Simulation summary

PBEsol+D3(BJ) run on LiH3NI [P2_1, No. 4], neutral hydrogen vacancy (V_H) (site 3 of 3), 24-atom supercell finished: total magnetic moment per cell = 1 Bohr magnetons
rMS-RPBEl run on MoInO4F [C2/m, No. 12], phosphorus substitutional on oxygen (P_O) (site 3 of 3), 1-in-16 replacement finished: total magnetic moment per cell = 1 Bohr magnetons, largest atomic spin magnetic moment = 0.341 Bohr magnetons